Computed values

Ba2WO4 (I4/mmm) | AM05 | density of states within about 0.2 eV of the Fermi level: 0.359 states/eV per atom
ordered Ba2Sb0.5P0.5 (P4/mmm), cell parameters taken from Ba4AsP | r2SCAN meta-GGA | density of states within about 0.2 eV of the Fermi level: 0.525 states/eV per atom | Drude plasma energy (mean over directions): 2.216 eV | Drude plasma energy (in the basal plane): 2.171 eV | Drude plasma energy (along c): 2.305 eV | resistivity times mean free path, ρλ (mean over directions): 41.48 10⁻¹⁶ Ω m² | resistivity times mean free path, ρλ (in the basal plane): 41.60 10⁻¹⁶ Ω m²